Computed values

r²SCAN+D4 gives monoclinic Sr₇CaAs₄ (space group C2/m, no. 12) an energy of mixing from Sr2As and Ca2As in the I4/mmm structure of -8.001 meV/atom.
HSE06 predicts that orthorhombic SrCa₃As₂ (space group Immm, no. 71) has an energy of mixing from Sr2As and Ca2As in the I4/mmm structure of 63.45 meV/atom.